Calculated properties

HSE06 gives sodium monophosphide(001) surface in P2<sub>1</sub>2<sub>1</sub>2<sub>1</sub>, orthorhombic (film 10.0 angstroms in thickness) an ionisation energy of 2.90 eV.
LDA gives a slab cut parallel to the (100) plane of Y<sub>2</sub>Ge<sub>3</sub>N<sub>4</sub>O<sub>3</sub> (slab thickness of about 8 Å, indexed in the ordered cell, N atoms nearest the surface replaced with As) an ionisation energy of 5.57 eV.
HSE06 predicts that Sn<sub>2</sub>Pb<sub>2</sub>SeTe<sub>3</sub>(010) surface in C2/m, monoclinic (film 4.4 angstroms in thickness) has an ionisation energy of 4.86 eV.
HSE03 gives the (10-11) surface of NaMnCl3 in R-3 (10.8 Å film) an ionisation energy of 6.81 eV.
HSE06 predicts that a slab cut parallel to the (100) plane of Rb<sub>2</sub>PBr<sub>5</sub> (slab thickness of about 12 Å, indexed in the ordered cell, Br atoms nearest the surface replaced with I) has an ionisation energy of 6.26 eV.
HSE06 predicts that IrSbTe(001) surface in P2<sub>1</sub>3, cubic (film 12.8 angstroms in thickness) has an ionisation energy of 5.14 eV.
r²SCAN predicts that the (101) surface of LaAuO in P4/nmm (7.0 Å film) has an ionisation energy of 4.04 eV.
PBEsol predicts that the (010) surface of orthorhombic ZnGeN2 in Pna21 (16.0 Å film) has an ionisation energy of 6.07 eV.
r²SCAN gives the (100) surface of K2CN2 in C2/m (8.1 Å film) an ionisation energy of 3.28 eV.
rVV10 predicts that a 2D form of ZrIn<sub>2</sub>Se<sub>3</sub> in P2<sub>1</sub>/m, monoclinic (2-layer slab) has an ionisation energy of 4.11 eV.
HISS+SOC predicts that Zn<sub>2</sub>CdSTe<sub>2</sub>(100) surface in Imm2, orthorhombic (film 12.6 angstroms in thickness) has an ionisation energy of 5.90 eV.
HSEsol+SOC gives the (11-20) surface of ZnInAsTe in R3m (4.3 Å film) an ionisation energy of 5.68 eV.